First-principles data

The reaction RuO3(OH)* + H2 → (RuO3(OH)·H2)* (with its H-H bond parted) on AlN(0001), with NH2 on three in four of the top Al atoms and NH3 on the rest, carrying the product of N-H* + RuO4 → N-RuO3(OH)* (1.00 nm² cell, gas at 10 Pa) was studied in transition-state theory on optB88-vdW//r²SCAN+rVV10 (remark: not checked against measurements; a higher saddle may lie on the way; the polar slab has an unscreened field; the reference surface relaxed to a lower form; the surface rearranged as it relaxed), where its lg of the reactive collision probability at the surface at 250 °C equals -8.2.